{"compound": "a-GaZnO (Ga:Zn = 1:1)", "system": "O atom (neighbours Ga at 1.90 Å (which has 4 O), Ga at 1.96 Å (4 O), Zn at 1.99 Å (3 O), Zn at 2.19 Å (4 O); 2.9 Å from the defect) at an O vacancy holding one H (charge 0; as H on metal; the missing O was bonded to 1 Ga and 2 Zn; nearest metals Ga at 1.6 Å, Zn at 1.7 Å, Zn at 2.3 Å, Ga at 3.2 Å and Ga at 3.4 Å)", "method": "r²SCAN", "remark": "a learned potential made the glass; this form is never the stable one in HSE06", "net s spin on the atom (in its PAW sphere) [electrons]": 0.004, "net p spin on the atom (in its PAW sphere) [electrons]": 0.043}
{"compound": "amorphous multicomponent oxide with In, Ga and Zn cations in a mole ratio of 5:1:6", "system": "Ga atom (neighbours O at 1.84, 1.85, 1.86 and 1.87 Å; nearest metal Zn at 2.96 Å; 4.48 Å from the defect) at an O vacancy holding two H (charge +1; as one H on metal and a hydroxyl; the missing O was bonded to 2 In and 1 Ga; nearest metals Ga at 1.9 Å, In at 2.4 Å, In at 2.5 Å, Zn at 3.2 Å and Zn at 3.7 Å)", "method": "HSE06 on r2SCAN geometries", "remark": "a learned potential made the glass; this form is never the stable one in HSE06", "net s spin on the atom (in its PAW sphere) [electrons]": 0.004, "net p spin on the atom (in its PAW sphere) [electrons]": 0.004, "net d spin on the atom (in its PAW sphere) [electrons]": 0.001}
{"compound": "amorphous In-Ga oxide (In:Ga = 1:5)", "system": "In atom (neighbours O at 2.09, 2.12, 2.17 and 2.44 Å; nearest metal Ga at 2.96 Å; 4.09 Å from the defect) with the most spin in its sphere at an O vacancy holding one H (charge 0; as H on metal; the missing O was bonded to 3 Ga; nearest metals Ga at 1.8 Å, Ga at 1.9 Å, Ga at 2.2 Å, Ga at 3.3 Å and In at 3.9 Å)", "method": "r²SCAN", "remark": "a learned potential made the glass; the structure isn't a minimum in HSE06; this form is never the stable one in HSE06", "net s spin on the atom (in its PAW sphere) [electrons]": 0.169, "net p spin on the atom (in its PAW sphere) [electrons]": 0.083, "net d spin on the atom (in its PAW sphere) [electrons]": 0.007}
{"compound": "InGaZnO4 (amorphous, low density, 4.75 g/cm³)", "system": "In atom (neighbours O at 2.04, 2.06, 2.20 and 2.25 Å; nearest metal In at 3.26 Å; 2.31 Å from the defect) with the most spin in its sphere at an O vacancy (charge +1; the missing O was bonded to 3 In; nearest metals In at 2.1 Å, In at 2.3 Å, In at 2.5 Å, Ga at 3.2 Å and Zn at 3.6 Å)", "method": "HSE06 on r2SCAN geometries", "remark": "a learned potential made the glass; it may ionize in a larger cell; this form is never the stable one in HSE06", "net s spin on the atom (in its PAW sphere) [electrons]": 0.060, "net p spin on the atom (in its PAW sphere) [electrons]": 0.007, "net d spin on the atom (in its PAW sphere) [electrons]": 0.007}
{"compound": "amorphous Ga-Zn oxide (Ga:Zn = 2:1)", "system": "H atom (neighbours Ga at 1.71 Å (which has 3 O), Ga at 1.72 Å (4 O); nearest O at 2.50 and 2.54 Å) at an O vacancy holding one H (charge 0; as H on metal; the missing O was bonded to 3 Ga; nearest metals Ga at 1.7 Å, Ga at 1.9 Å, Ga at 2.2 Å, Zn at 3.1 Å and Ga at 3.1 Å)", "method": "LAK on r2SCAN geometries", "remark": "a learned potential made the glass; this form is never the stable one in HSE06", "net s spin on the atom (in its PAW sphere) [electrons]": 0.034}
{"compound": "amorphous multicomponent oxide with In, Ga and Zn cations in a mole ratio of 1:3:2", "system": "In atom (neighbours O at 2.10, 2.10, 2.10, 2.15 and 2.27 Å; nearest metal Ga at 2.98 Å; 4.73 Å from the defect) at an O vacancy (charge +1; the missing O was bonded to 1 In and 2 Ga; nearest metals In at 2.1 Å, Ga at 2.1 Å, Ga at 2.8 Å, Ga at 3.2 Å and Ga at 3.3 Å)", "method": "LAK on r2SCAN geometries", "remark": "a learned potential made the glass; it may ionize in a larger cell; this form is never the stable one in HSE06", "net s spin on the atom (in its PAW sphere) [electrons]": 0.009, "net p spin on the atom (in its PAW sphere) [electrons]": 0.003, "net d spin on the atom (in its PAW sphere) [electrons]": 0.000}
{"compound": "amorphous multicomponent oxide with In, Ga and Zn cations in a mole ratio of 1:2:1", "system": "Zn atom (neighbours O at 1.99, 2.05, 2.06 and 2.08 Å; H at 1.60 Å; nearest metal Ga at 2.79 Å; 1.6 Å from the defect) at interstitial H (charge 0; as H on metal; nearest metals Zn at 1.6 Å, Ga at 2.6 Å, Zn at 3.2 Å, Ga at 3.4 Å and In at 3.4 Å)", "method": "HSE06 on r2SCAN geometries", "remark": "a learned potential made the glass; the structure isn't a minimum in HSE06; this form is never the stable one in HSE06", "net s spin on the atom (in its PAW sphere) [electrons]": -0.007, "net p spin on the atom (in its PAW sphere) [electrons]": 0.030, "net d spin on the atom (in its PAW sphere) [electrons]": 0.093}
{"compound": "a-GaZnO (Ga:Zn = 5:1)", "system": "Ga atom (neighbours O at 1.79, 1.86 and 1.90 Å; H at 1.59 Å; nearest metal Ga at 3.05 Å; 1.59 Å from the defect) at an O vacancy holding one H (charge 0; as H on metal; the missing O was bonded to 3 Ga; nearest metals Ga at 1.8 Å, Ga at 2.0 Å, Ga at 2.1 Å, Ga at 3.2 Å and Ga at 3.4 Å)", "method": "HSE06 on r2SCAN geometries", "remark": "a learned potential made the glass; it may ionize in a larger cell; this form is never the stable one in HSE06", "net s spin on the atom (in its PAW sphere) [electrons]": 0.006, "net p spin on the atom (in its PAW sphere) [electrons]": 0.010, "net d spin on the atom (in its PAW sphere) [electrons]": 0.006}